DFT results

r2SCAN with spin-orbit coupling in second variation run on Mn4BiAs2 (space group P6_3/mmc) finished: orbital magnetic moment of the most magnetic atom (r2SCAN) = 0.047 Bohr magnetons
r2SCAN with spin-orbit coupling in second variation run on iron platinum (space group Imma) finished: orbital magnetic moment of the most magnetic atom (r2SCAN) = 0.063 Bohr magnetons
r2SCAN with spin-orbit coupling in second variation run on Fe6SnGe (space group P4/mmm) finished: orbital magnetic moment of the most magnetic atom (r2SCAN) = 0.053 Bohr magnetons
r2SCAN with spin-orbit coupling in second variation run on Fe2NiPt (space group P4/mmm) finished: orbital magnetic moment of the most magnetic atom (r2SCAN) = 0.054 Bohr magnetons
r2SCAN with spin-orbit coupling in second variation run on FeZn (space group P4/mmm) finished: orbital magnetic moment of the most magnetic atom (r2SCAN) = 0.053 Bohr magnetons
r2SCAN with spin-orbit coupling in second variation run on M-type hexaferrite strontium ferrite finished: orbital magnetic moment of the most magnetic atom (r2SCAN) = 0.013 Bohr magnetons
r2SCAN with spin-orbit coupling in second variation run on FeCo (space group R-3m) finished: orbital magnetic moment of the most magnetic atom (r2SCAN) = 0.051 Bohr magnetons
r2SCAN with spin-orbit coupling in second variation run on FeCoPt2 (space group I4/mmm) finished: orbital magnetic moment of the most magnetic atom (r2SCAN) = 0.060 Bohr magnetons
r2SCAN with spin-orbit coupling in second variation run on WFe4SiB2 (space group I4/mcm) finished: orbital magnetic moment of the most magnetic atom (r2SCAN) = 0.074 Bohr magnetons
r2SCAN with spin-orbit coupling in second variation run on YFeIr (space group Imma) finished: orbital magnetic moment of the most magnetic atom (r2SCAN) = 0.092 Bohr magnetons